Simulation summary

GGA-PBEsol predicts that Mo2GaC MAX phase (P63/mmc) has a density of states within about 0.2 eV of the Fermi level of 0.559 states/eV per atom.
r²SCAN gives YCd2 (Cmcm) a density of states within about 0.2 eV of the Fermi level of 0.518 states/eV per atom.
v2-sregTM predicts that LuGeSi (Cmcm) has a density of states within about 0.2 eV of the Fermi level of 0.352 states/eV per atom.
GGA-PBEsol gives an atomically thin sheet of Ga₃Au₃Se₄Te₂ (lattice fixed to that of In₃Ga₃Se₄Te₂) a density of states within about 0.2 eV of the Fermi level of 0.284 states/eV per atom.
GGA-PBEsol gives NbPt₂Ge₂ (I4/mmm) a density of states within about 0.2 eV of the Fermi level of 0.960 states/eV per atom.
GGA-PBEsol predicts that Ni₂Ti (Fd3̄m) (lattice fixed to that of TiMo₂) has a density of states within about 0.2 eV of the Fermi level of 1.727 states/eV per atom, a spin polarisation near the Fermi level of 43.00 % and a largest spin moment on one atom of 0.617 μB.
GGA-PBEsol predicts that La2TiZnAs2O2 (P-4m2) (+1.5% uniaxial strain along [100], other dimensions held) has a density of states within about 0.2 eV of the Fermi level of 0.540 states/eV per atom, an energy relative to the unstrained cell of 2.139 meV/atom and a uniaxial stress, positive in tension of 2.358 GPa.
AM05 predicts that Zn₂PdY₃ (P4/mmm) has a density of states within about 0.2 eV of the Fermi level of 0.709 states/eV per atom.
vdW-DF-cx gives RhTi₂ (I4/mmm) a density of states within about 0.2 eV of the Fermi level of 0.484 states/eV per atom and a mean Fermi velocity of 4.026 10⁵ m/s.
r2SCAN+rVV10 predicts that alpha-WB (I4₁/amd) (+1.5% [100] uniaxial strain) has a density of states within about 0.2 eV of the Fermi level of 0.279 states/eV per atom, an energy relative to the unstrained cell of 3.063 meV/atom and a uniaxial stress, positive in tension of 6.562 GPa.
WC predicts that Pd₂HfTe₃Se₃ (P3m1) (lattice fixed to that of PtPd₂Te₃Se₃) has a density of states within about 0.2 eV of the Fermi level of 0.506 states/eV per atom.
GGA-PBEsol predicts that A15 Mo3Pt (Pm-3n) has a density of states within about 0.2 eV of the Fermi level of 0.905 states/eV per atom.
r²SCAN gives Al₄CuNiRh₂ (Amm2) (lattice fixed to that of Co₂NiCuAl₄) a density of states within about 0.2 eV of the Fermi level of 0.342 states/eV per atom, a shear modulus (Hill average) of 106.3 GPa, a Young's modulus (Hill average) of 281.1 GPa, a Poisson's ratio (Hill average) of 0.322, a longitudinal speed of sound in a polycrystal of 7.263 km/s and a transverse speed of sound in a polycrystal of 3.719 km/s.
r2SCAN+rVV10 gives SnTe (I4/mmm) a density of states within about 0.2 eV of the Fermi level of 0.203 states/eV per atom and a mean Fermi velocity of 6.140 10⁵ m/s.
LDA predicts that Pb2RuTaO6 (P4/mmm) (at 5 GPa) (remark: doubtful: the smearing may have much effect on the result) has a density of states within about 0.2 eV of the Fermi level of 0.450 states/eV per atom and a largest spin moment on one atom of 0.001 μB.
TASK gives Rh4Fe (R-3m) a density of states within about 0.2 eV of the Fermi level of 1.164 states/eV per atom.